Computed values

According to PBE, AlBNP (space group P3m1) (+2% biaxial strain in the (0001) plane, other dimensions held) has a lowest zone-centre optic mode frequency (negative when imaginary) of 182.9 1/cm.

At the PET-OMat-S (machine-learned potential) level, NiMoGeSi (space group P21/m) shows a lowest zone-centre optic mode frequency (negative when imaginary) of 86.90 1/cm.

At the PBE level, Ti (space group P6/mmm) (+2% biaxial strain in the (10-10) plane) shows a lowest zone-centre optic mode frequency (negative when imaginary) of 124.9 1/cm.

According to PET-OMat-S (machine-learned potential), Al2GaCu2 (space group P3m1) has a lowest zone-centre optic mode frequency (negative when imaginary) of 98.48 1/cm.

According to PBEsol, Zr2CN (space group P4/mmm) (+3% uniaxial strain along [001], other dimensions held) has a lowest zone-centre optic mode frequency (negative when imaginary) of 204.5 1/cm.

At the PET-OMat-S (machine-learned potential) level, BiRu4P (space group P4mm) shows a lowest zone-centre optic mode frequency (negative when imaginary) of 61.19 1/cm.

At the Stillinger-Weber (force field) level, a sheet of WSTe (-0.5% biaxial strain in its plane) shows a lowest zone-centre optic mode frequency (negative when imaginary) of 141.3 1/cm.

According to PET-MAD-S 1.6+D3(BJ) (machine-learned potential), antifluorite K2S has a lowest zone-centre optic mode frequency (negative when imaginary) of 130.2 1/cm.

At the MACE-MPA-0 (machine-learned potential) level, ordered Zr0.5Ti0.5OS (space group Cmmm) shows a lowest zone-centre optic mode frequency (negative when imaginary) of -265.5 1/cm.

According to SevenNet-0 (machine-learned potential), ordered HfSi0.5Ge0.5O4 (space group P2/m) has a lowest zone-centre optic mode frequency (negative when imaginary) of 92.64 1/cm.

At the PET-MAD-S 1.6 (machine-learned potential) level, zinc-blende InN (-0.8% biaxial strain in the (001) plane) shows a lowest zone-centre optic mode frequency (negative when imaginary) of 458.8 1/cm.

According to PET-MAD-S 1.6 (machine-learned potential), W2IrPt (space group Pmm2) has a lowest zone-centre optic mode frequency (negative when imaginary) of 80.18 1/cm.

At the PBE+D3(BJ) level, B1 LaP (-3% biaxial strain in the (001) plane) shows a lowest zone-centre optic mode frequency (negative when imaginary) of 141.9 1/cm.

According to PBE, ordered Ge0.375Si0.625 (space group Cmm2) (at 2 GPa) has a lowest zone-centre optic mode frequency (negative when imaginary) of 86.14 1/cm.

According to PBE, PbSnO3 (space group Pm-3m) (on the lattice of BaSnO3) has a lowest zone-centre optic mode frequency (negative when imaginary) of -118.1 1/cm and a mean high-frequency relative permittivity of 6.511.

At the LDA level, Zn2BiBr (space group R3m) shows a lowest zone-centre optic mode frequency (negative when imaginary) of 22.94 1/cm.

At the PET-MAD-S 1.6+D3(BJ) (machine-learned potential) level, Al3AsSb2 (space group P3m1) (-1.5% biaxial strain in the (11-20) plane) shows a lowest zone-centre optic mode frequency (negative when imaginary) of 43.40 1/cm.

According to r2SCAN+rVV10, ordered NiS0.5Se0.5 (space group P-6m2) has a lowest zone-centre optic mode frequency (negative when imaginary) of 102.0 1/cm.

At the PBEsol level, ZnBeO2 (space group C2/m) shows a lowest zone-centre optic mode frequency (negative when imaginary) of -381.9 1/cm, a mean high-frequency relative permittivity of 3.864 and a long-wavelength index of refraction (isotropic average) of 1.966.

At the SevenNet-0 (machine-learned potential) level, Ta2VN3 (space group P-6m2) shows a lowest zone-centre optic mode frequency (negative when imaginary) of 86.30 1/cm.

According to SevenNet-0 (machine-learned potential), V2Ba3O7 (space group I4/mmm) has a lowest zone-centre optic mode frequency (negative when imaginary) of 45.80 1/cm.

At the PBE+D3 level, ordered InP0.5Sb0.5 (space group P-4m2) shows a lowest zone-centre optic mode frequency (negative when imaginary) of 34.32 1/cm.

According to LDA, Zr5SiN8 (space group I-4) has a lowest zone-centre optic mode frequency (negative when imaginary) of -71.93 1/cm, a mean high-frequency relative permittivity of 9.175 and a long-wavelength index of refraction (isotropic average) of 3.029.

At the PBEsol level, ordered In0.5Ga0.5N (space group Pmc21) (+0.75% uniaxial strain along [010]) shows a lowest zone-centre optic mode frequency (negative when imaginary) of 87.42 1/cm.